Compound, Symmetry, Case, observed, Functional, Remark, net magnetization [μ_B/atom]
Na3TiCo2O6, C2/m, -, -, PBEsol, -, 0.08
AlFe2MoN, P4/mmm, -, -, HSE06, doubtful, 0.83
VMnInH6, P312, -, -, PBEsol+SOC, -, 0.11
Pd3V, Pm-3m, uniaxial strain ε = +1.5% along [111], -, HSE06, not the ground state; doubtful, 0.54
AgO2F6, P-1, at 1 gigapascals, -, HSE12s, -, 0.11
NiMg2N2, Fmmm, -, -, optB88-vdW, -, 0.00
AlB2-type MnB2, P6/mmm, uniaxial strain ε = +1.5% along [1-100], "unstrained MnB2 (P6/mmm): saturation moment per atom = 0.19 μB (per Mn atom, corrected for Mn3B4 impurity)", PBEsol, -, 0.00
CuF3, C2/m, -, -, r2SCAN+D3(BJ), -, 0.50